Computed values

At the HSE06 level, the (110) surface of MgGeN2 [I-42d] (5.0 Å film) shows an ionization potential of 5.82 eV.
According to HSE06, copper at the nickel position (Cu_Ni) (9-fold site) in MgNiSc [P31m] (on 1 of 9 sublattice sites) has a density of states within about 0.4 eV of the Fermi level of 0.640 states/eV per atom.
At the PBEsol level, nickel at the manganese position (Ni_Mn) in AlMn [Pm3̄m] (on 1 of 16 sublattice sites) shows a density of states within about 0.4 eV of the Fermi level of 0.930 states/eV per atom, a spin polarisation near the Fermi level of -70.71 %, a net spin moment of the cell of 26.99 μB and a largest spin moment on one atom of 2.071 μB.
At the optB88-vdW level, Ba substituting for Ca in CaNi3Al2 [P6/mmm] (1 in 6) shows a density of states within about 0.4 eV of the Fermi level of 0.449 states/eV per atom.